Within GGA-PBEsol, Ce-substituted Pca2₁ HfO₂, 12.5% of cation sites (coherently strained (111) film, 0% biaxial, disorder represented by one Hf₂₈Ce₄O₆₄ quasirandom cell, single ferroelectric domain, 1-axis long, 3-axis parallel to the fluorite-referenced polarization) (remark: not checked against measurements) is found to have a piezoelectric constant d33,f of a clamped film (along its normal) of -2.03 pm/V.

A Si dangling bond (backed by three Si, a model of the Pb1 centre) with added H near the interface of SiO2 on Si(001) (0.7 Å into the Si from interface 2) was studied in r²SCAN (remark: one site in one model; this method missed its lab check), where its Si-H bond length (charge state 0) equals 1.487 Å, its harmonic Si-H stretch wavenumber (charge state 0) equals 2197 cm-1, its anharmonic Si-H stretch wavenumber (charge state 0) equals 2131 cm-1, its harmonic Si-D stretch wavenumber (charge state 0) equals 1581 cm-1 and its anharmonic Si-D stretch wavenumber (charge state 0) equals 1546 cm-1.